rock-salt NbC (+1.6% (001) biaxial strain) was studied in PBEsol, where its N(E) within ~0.2 eV of EF equals 0.374 states/eV per atom, its ⟨vF⟩ equals 7.978 10⁵ m/s, its direction-averaged Drude plasma frequency equals 7.433 eV, its Drude plasma frequency for light polarized in the basal plane equals 7.404 eV, its ωp ∥ c equals 7.490 eV and its ρ0λ averaged over transport directions equals 7.212 10⁻¹⁶ Ω m².
marcasite-type RuP2 was studied in r²SCAN, where its calculated direct band gap equals 1.123 eV.